BaSc$_2$SnO$_6$ [R32, no. 155] / PBE+U+D3(BJ)-ATM / mean atomic volume: 14 Å³ per atom
TaCu [R$\bar{3}$m, no. 166] / EAM (force field) / mean atomic volume: 14 Å³ per atom
Ag$_2$SnTe$_3$ [Cc, no. 9] / PBEsol / mean atomic volume: 32 Å³ per atom
AuAg$_8$In$_2$Sb [Amm2, no. 38], (001) biaxial strain, ε = +0.8% / PBEsol / mean atomic volume: 18 Å³ per atom
CoCu$_3$Al$_8$ [C2, no. 5], (001) biaxial strain, ε = +1.5% / PBEsol / mean atomic volume: 14 Å³ per atom
Zr3Nb2O10 [C2/m] / MACE-MPA-0 (machine-learned potential) / mean atomic volume: 11 Å³ per atom
LaMnCuGe$_2$ [I$\bar{4}$m2, no. 119] / PBE / mean atomic volume: 19 Å³ per atom
GdB$_3$C$_3$ [R3m, no. 160] / PET-OMat-S (machine-learned potential) / mean atomic volume: 10 Å³ per atom